gaseous GaCl3(NH3) (name: amminetrichlorogallium) was studied in binary-encounter-Bethe (BEB) theory on G0W0 levels//ωB97X-D3(BJ) (remark: not checked against measurements), where its total electron impact ionisation cross-section at 100 eV equals 15.4 Å², its total electron impact ionisation cross-section at 200 eV equals 12.3 Å², its total electron impact ionisation cross-section at 500 eV equals 7.39 Å² and its total electron impact ionisation cross-section at 1000 eV equals 4.57 Å².

gaseous Sn(GeH3)Cl3 (name: trichloro(germyl)tin) was studied in binary-encounter-Bethe (BEB) theory on G0W0 levels//ωB97X-D3(BJ) (remark: not checked against measurements), where its total electron impact ionisation cross-section at 100 eV equals 17.3 Å², its total electron impact ionisation cross-section at 200 eV equals 13.0 Å², its total electron impact ionisation cross-section at 500 eV equals 7.27 Å² and its total electron impact ionisation cross-section at 1000 eV equals 4.31 Å².